Calculated properties

When a surface Ti atom (bonded to 5 N, and to Cl of the adsorbate; 0.1 Å below the adsorbate-free surface's top heavy atom; one of 3 alike) beside reacted SiHCl3 (split into Cl2HSi (on Ti) and Cl (on Ti)) on bare TiN(100) (coverage 0.86 per nm²) is calculated with r2SCAN ΔSCF on r2SCAN+rVV10 geometries (remark: its lab check passed, but had no case like this; its calibration, in a metal, may not carry over; other products may be lower), the core-level Ti 2p3/2 binding energy (from the Fermi level, calibrated to one measured line) is 454.97 eV.

We ran DFT (r2SCAN) on slip by 1/3[-12-10] on (10-10) in InAs [P63mc] (between atomic planes 1.24 Å apart, between its closer planes) (remark: not checked against measurements) and found that its unstable stacking fault energy (also relaxed sideways) is 1367 mJ/m² and its fraction of the slip at the energy's maximum (also relaxed sideways) is 0.5.

We ran r2SCAN ΔSCF on an O atom (neighbours Zn at 1.92 Å (which has 3 O), Zn at 2.05 Å (4 O), Zn at 2.06 Å (4 O), In at 2.18 Å (5 O); 2.78 Å from the defect) at an O vacancy (charge +2; the missing O was bonded to 4 Zn; nearest metals Zn at 2.4 Å, Zn at 2.5 Å, Zn at 2.5 Å, Zn at 2.6 Å and Zn at 2.8 Å) in amorphous In-Zn oxide (In:Zn = 1:3) (remark: not checked against measurements; a learned potential made the glass; without the cell's charged background, about 0.2 eV higher per unit of positive charge) and found that its core-level O 1s binding-energy shift (relative to its element's mean in the defect-free film) is 0.57 eV.

We ran transition-state theory on r2SCAN+rVV10 on Ru/Co(0001) (single Ru adatom, 0.25 ML N) (remark: not checked against measurements; the added element's arrangement is assumed; the prefactor is assumed, and may be tenfold off) and found that its rate per path of hopping in the easiest direction (25 °C) is 6.9e-05 s⁻¹, its rate per path of hopping in the easiest direction (100 °C) is 0.22 s⁻¹, its rate per path of hopping in the easiest direction (250 °C) is 2400 s⁻¹ and its rate per path of hopping in the easiest direction (400 °C) is 430000 s⁻¹.

We ran PBE0-D3(BJ)//ωB97X-D3(BJ) on the gas-phase dissociative ionization e⁻ + Mg(OH)(OMe) → Mg(OMe)⁺ + OH + 2 e⁻ (remark: not checked against measurements) and found that its thermochemical threshold energy at 0 K is 11.88 eV.

When BCl3 on the Si(100)-(2×1):F surface, one F on every dimer atom (coverage 0.85 per nm², reacted: split into BFCl2 (with F from the surface, unbound) and Cl (on Si), 1 B-Cl bond opened) is calculated with HSE06-D3//r2SCAN+rVV10 (remark: not checked against measurements; other products may be lower), the reactive adsorption energy from the gas (negative if exothermic) is -0.79 eV.

We ran BEEF-vdW on rescaled rev-vdW-DF2 geometries on a single B dopant replacing a host atom 2.1 Å under the Cu(111) surface (remark: the same calculation in rev-vdW-DF2 missed its lab check on pure metals) and found that its substitution energy (B taken from gaseous BH3 minus 3/2 H2, Cu returned to solid Cu) is 0.97 eV and its segregation energy (from the like site 4.1 Å deep, negative if this site is favored) is -0.06 eV.

We ran one-shot HSE06 on r2SCAN+rVV10 orbitals and geometries on a cubic MgO (110) slab model (rock salt, Fm-3m, 10 cation layers, no substrate) (clean surface) (remark: this method missed its lab check; the k-mesh can miss a band edge) and found that its ionisation energy (from the bulk band edge, mean of both faces) is 6.59 eV.

We ran r2SCAN+rVV10 on interstitial F at the coincidence interface of Al-terminated θ-CuAl2(001) with two sheets of graphene (most stable site, one solute atom per 1.08 nm², matched at 3:20 surface cells, rotated by 15°, graphene strained by 3.5% and -0.4%) (remark: an idealized interface, with no sites tried inside the graphene) and found that its shortest F-Al distance from the solute is 1.82 Å and its Voronoi volume of the F solute is 15.9 Å³.

When the gas-phase reaction Ti(NMe2)2(OiPr)2 → Ti(NMe2)2(OiPr) + OiPr is calculated with a collision-limit estimate on r2SCAN-D4//PBE0-D3(BJ) (remark: not checked against measurements), the log10 of an upper bound on the high-pressure rate constant in s⁻¹ (200 °C) is -27.0, the log10 of an upper bound on the high-pressure rate constant in s⁻¹ (300 °C) is -18.7 and the log10 of an upper bound on the high-pressure rate constant in s⁻¹ (400 °C) is -12.8.

When Ti(C2H5)I3 adsorbed on Al-terminated γ-TiAl(110) is calculated with rev-vdW-DF2, the net Bader charge on the adsorbate is -1.50 e, the work function change on adsorption (one adsorbate per 1.37 nm²) is 0.16 eV and the highest harmonic wavenumber of the adsorbate is 2999 cm-1.

When an Ir interstitial defect in m-hafnium oxide (total spin moment of 1 μB in the 0 charge state and 0 μB in the -1 charge state, with a metastable structure in the -1 charge state) is calculated with DD-r2SCAN (remark: one charge is never the lowest (negative U)), the transition level above valence band (0/-1) is 4.53 eV and the transition level below conduction band (0/-1) is 2.05 eV.